Computed values

Crystal & Symmetry & Case & Method & Total energy per atom referenced to zero strain [meV per atom] & Average in-plane stress (tensile positive) [GPa] \\
\hline
Sn7S2Se2Te3 & R-3m & +2.4% equibiaxial strain in (0001) & r2SCAN meta-GGA & 7.425 & 1.715 \\